Simulation summary

Within PBEsol, Co (space group Fm3̄m, #225) (fully relaxed (111)[11̄0] shear deformation) is found to have a total magnetic moment per 1-atom cell at 0% shear strain of 1.61 μB, a total magnetic moment per 1-atom cell at 1.4% shear strain of 1.61 μB, a total magnetic moment per 1-atom cell at 3.5% shear strain of 1.61 μB, a total magnetic moment per 1-atom cell at 7% shear strain of 1.62 μB, a total magnetic moment per 1-atom cell at 10.5% shear strain of 1.62 μB and a total magnetic moment per 1-atom cell at 12.2% shear strain of 1.63 μB.